{"formula": "L12 TiZn3", "xc": "r2SCAN meta-GGA", "density [g/cm³]": 6.95, "energy above competing phases [meV/atom]": 1, "cohesive energy [eV/atom]": 2.50, "states at Fermi level [per eV per atom]": 0.62}
{"formula": "rutile-type CrO2", "xc": "r2SCAN+U", "density [g/cm³]": 4.90, "energy above competing phases [meV/atom]": -26, "states at Fermi level [per eV per atom]": 0.14, "observed": "density 4.89 g/cm³ (tetragonal, 298 K)"}
{"formula": "AgGaTe4Tl4", "sg": "#111", "xc": "r2SCAN meta-GGA", "density [g/cm³]": 7.17, "cohesive energy [eV/atom]": 2.64}
{"formula": "KSc2Te4", "sg": "#10", "xc": "r2SCAN meta-GGA", "density [g/cm³]": 4.25, "energy above competing phases [meV/atom]": 53, "cohesive energy [eV/atom]": 3.88, "states at Fermi level [per eV per atom]": 0.26}